Calculated properties

- Mn4 Pt1 Rh3 [P4/mmm]: r2SCAN (remark: the crystal is unstable) reaction energy for releasing solid Mn 0.80 eV per Mn atom
- Mn2 Pd1 Pt1 [Cmmm]: r2SCAN reaction energy for releasing solid Mn 0.93 eV per Mn atom